{"compound": "Ni6OF11", "space_group": "Amm2", "method": "r2SCAN+U", "NN Ni–O separation [angstrom]": 1.93, "NN Ni–F separation [angstrom]": 1.98}
{"compound": "rhombohedral CCl18Cs2Lu7", "space_group": "R-3", "method": "r2SCAN+rVV10", "electron occupation of the 2p subshell per carbon atom": 3.5, "occupied C 2p band center relative to the Fermi level [eV]": -3.29, "electron occupation of the 3p subshell per chlorine atom": 5.4, "occupied Cl 3p band center relative to the Fermi level [eV]": -5.75}
{"compound": "Li2ZrAs2", "space_group": "P-3m1", "method": "r2SCAN", "CIELAB lightness L*": 71, "a*": 0.00, "CIELAB b*": 23, "CIELAB chroma": 23}
{"compound": "tetragonal Cu2MgSnTe4", "space_group": "I-4", "method": "r2SCAN+rVV10", "hole effective mass mh* in the (001) plane [m_e]": 0.53, "hole mass parallel to the c-axis [m_e]": 0.58}
{"compound": "tetragonal AgY2Zn7", "space_group": "P-4m2", "method": "r2SCAN", "electronic density of states at the Fermi level N(EF) [per eV per atom]": 0.49}
{"compound": "orthorhombic Ir2TiV", "space_group": "Amm2", "method": "r2SCAN", "largest spin magnetic moment in an atom-centered sphere [Bohr magnetons]": 1.07}
{"compound": "Co(PF6)2", "space_group": "P-1", "method": "r2SCAN+U+rVV10", "linear pressure coefficient of Eg [meV/GPa]": -11.8, "theoretical slope of Eg versus the natural logarithm of volume [eV]": 0.33, "theoretical rate of change of the minimum vertical gap with the natural logarithm of volume [eV]": 0.12, "logarithmic volume derivative of the magnetic moment": -0.01, "bulk modulus −V(∂P/∂V) [GPa]": 28.2}
{"compound": "orthorhombic Ir2PdZn8", "space_group": "Immm", "method": "r2SCAN", "unscreened free-carrier plasma energy ħω_p [eV]": 5.06, "smallest principal value of unscreened ħω_p [eV]": 3.47, "lowest volume plasmon energy Ep [eV]": 14.42, "negative of the ratio of the real to the imaginary part of the permittivity at 633 nm": 0.23, "solar absorptance of an opaque sample [%]": 38, "T_vis of a 10 nm film [%]": 26}
{"compound": "tetragonal GaMg2Sc", "space_group": "P4/mmm", "method": "r2SCAN", "interband imaginary permittivity ε″ at 3 eV": 12, "interband imaginary permittivity ε″ at 5 eV": 8.5}
{"compound": "Cu6TeSe2", "space_group": "C2/c", "method": "r2SCAN", "mean Cu Bader volume [Å³]": 13.4, "mean Te Bader volume [Å³]": 29.4, "mean Se Bader volume [Å³]": 23.8}
{"compound": "cubic Br2Hg3Te2", "space_group": "I2_13", "method": "r2SCAN + spin-orbit coupling", "spin-orbit-induced spin splitting in the valence band [meV]": 12, "conduction band spin-splitting energy [meV]": 17}
{"compound": "C36H28N2NiO2", "space_group": "P-1", "method": "r2SCAN+rVV10", "NN H–C separation [angstrom]": 1.08, "NN C–O separation [angstrom]": 1.29, "NN N–C separation [angstrom]": 1.31, "C–C nearest-neighbor distance [angstrom]": 1.36, "NN Ni–O separation [angstrom]": 1.82}
{"compound": "Zr2Ti5NbCo2", "space_group": "P4/mbm", "method": "r2SCAN", "C_abs/V of a small sphere in water (400–700 nm) [μm²/μm³]": 12, "C_abs/V of a small sphere in water (700–1350 nm) [μm²/μm³]": 3.9}
{"compound": "orthorhombic Ba2Cl3H", "space_group": "Ibam", "method": "r2SCAN+rVV10", "electron band mass [m_e]": 1.10}
{"compound": "tetragonal Co4Sc5Sn", "space_group": "P4/mmm", "method": "r2SCAN", "plasma frequency [eV]": 3.73, "square root of the mean-square Fermi velocity [×10⁵ m/s]": 5.37, "figure of merit ρ0λ [×10⁻¹⁶ Ω m²]": 20.8, "minimum plasma energy ħω_p [eV]": 2.21, "maximum Drude plasma frequency [eV]": 4.30, "ρλ along the most favorable axis [×10⁻¹⁶ Ω m²]": 15.6}
{"compound": "tetragonal Mg4Pd15Ta", "space_group": "P4/mmm", "method": "r2SCAN", "optical dielectric constant (real part, 633 nm)": -2.5, "imaginary part of the dielectric function at 633 nm": 25}